First-principles data

compound, symmetry, system, theory, remark, result
Ti3Cu2Al4(010) surface, No. 12, 8.5 Å thin film, AM05, -, work function φ 4.16 eV
K2AuI3Br2, P-1, -, PBEsol, doubtful: the gap is so narrow that the bands may be inverted, electron effective mass m* 0.07 mₑ
CaLa2Ni4Ga2, No. 12, "Cu(Ni) center (4-fold site), 1/12 substitution", r²SCAN+rVV10, doubtful: it includes the strain energy of another functional's geometry, substitutional energy 0.22 eV
Sc4IrPt2Zn, R-3m, "Zr substituting for Sc (8-fold site), 1 in 16", HSE06, -, DOS near EF (about ±0.4 eV) 0.391 states/eV per atom